Computed values

Task: estimate the r2SCAN result for B3AlP4 (space group No. 8).
Answer: hole mass (harmonic mean over directions) 0.328 m_e

Q: What does PBEsol give for Ge2SeTe (space group No. 8) (+2% biaxial strain in the (010) plane, other dimensions held) (remark: doubtful)?
A: The hole mass (harmonic mean over directions) is 0.108 m_e.

Q: What does r2SCAN give for ZnTe (space group F-43m) (+3.6% biaxial strain in the (001) plane, other dimensions held)?
A: The hole mass (harmonic mean over directions) is 0.213 m_e, the energy relative to the unstrained cell is 23.11 meV/atom and the mean in-plane stress, positive in tension is 3.380 GPa.
When unstrained ZnTe (zincblende, F-43m) is measured, the hole mass is 0.65 m_e (300 K).

Q: What does PBEsol give for Ti2PbSrO6 (space group No. 25) (+1.5% shear strain between [001] and [100]) (remark: doubtful: two programs disagree under PBEsol)?
A: The hole mass (harmonic mean over directions) is 0.965 m_e.

Q: What does LDA give for Ge2SbScS5 (space group P3m1)?
A: The hole mass (harmonic mean over directions) is 0.513 m_e.

Task: estimate the PBEsol result for ZnSc2GeO6 (space group No. 187).
Answer: hole mass (harmonic mean over directions) 0.890 m_e

Task: estimate the PBE+D3 result for lanthanum aluminum oxide (LaAlO3) (space group No. 74) (at 2 GPa).
Answer: hole mass (harmonic mean over directions) 1.581 m_e

Q: What does RPBE+D3 give for AlB3As4 (space group P-43m) (-3% biaxial strain in the (001) plane)?
A: The hole mass (harmonic mean over directions) is 0.226 m_e, the energy relative to the unstrained cell is 20.84 meV/atom and the mean in-plane stress, positive in tension is -7.131 GPa.

Q: What does PBEsol give for Ta2ScLuO8 (space group No. 3) (remark: doubtful)?
A: The hole mass (harmonic mean over directions) is 2.961 m_e.

Task: estimate the LDA result for a sheet of MoCrO6.
Answer: hole mass (harmonic mean over directions) 1.052 m_e

Task: estimate the PBEsol result for Ge3Si3N8 (space group No. 6) (-0.75% uniaxial strain along [100]).
Answer: hole mass (harmonic mean over directions) 1.281 m_e, energy relative to the unstrained cell 0.518 meV/atom and uniaxial stress, positive in tension -1.841 GPa

Task: estimate the LDA result for MgCdZn6O8 (space group Cm) (-0.5% biaxial strain in the (001) plane).
Answer: hole mass (harmonic mean over directions) 0.511 m_e

Task: estimate the PBE result for TiAlPbLaO6 (space group No. 216).
Answer: hole mass (harmonic mean over directions) 0.945 m_e

Q: What does PBE+D3(BJ) give for Ga4Te3Se (space group No. 156) (remark: doubtful: the gap is so narrow that the bands may be inverted)?
A: The hole mass (harmonic mean over directions) is 0.130 m_e.

Task: estimate the PBE result for lead zirconate titanate 50/50 (Pb2ZrTiO6) (space group No. 38) (+1.5% biaxial strain in the (001) plane).
Answer: hole mass (harmonic mean over directions) 0.589 m_e

Q: What does PBE give for TiSnPb2O6 (space group No. 225)?
A: The hole mass (harmonic mean over directions) is 0.504 m_e.

Task: estimate the PBE+D4+SOC result for Zn4Te2SSe (space group No. 38) (at 6 GPa).
Answer: hole mass (harmonic mean over directions) 0.207 m_e

Q: What does PBEsol give for InScN2 (space group No. 8)?
A: The hole mass (harmonic mean over directions) is 0.681 m_e.

Task: estimate the r2SCAN result for CaKCO3F (space group No. 187) (+2% biaxial strain in the (0001) plane) (remark: doubtful).
Answer: hole mass (harmonic mean over directions) 1.630 m_e

Q: What does SCAN give for Al8P3As5 (space group No. 38)?
A: The hole mass (harmonic mean over directions) is 0.325 m_e.

Q: What does PBE+D3(BJ) give for Cd2ZnI6 (space group P-3m1) (remark: doubtful)?
A: The hole mass (harmonic mean over directions) is 1.976 m_e.

Q: What does LDA give for SrAgAs (space group No. 131)?
A: The hole mass (harmonic mean over directions) is 0.505 m_e.

Task: estimate the PBEsol result for SnSiO4 (space group P2) (remark: doubtful).
Answer: hole mass (harmonic mean over directions) 5.001 m_e

Q: What does PBE give for Zr2LaKO6 (space group No. 121) (+0.8% biaxial strain in the (001) plane)?
A: The hole mass (harmonic mean over directions) is 1.373 m_e, the energy relative to the unstrained cell is 1.308 meV/atom and the mean in-plane stress, positive in tension is 2.075 GPa.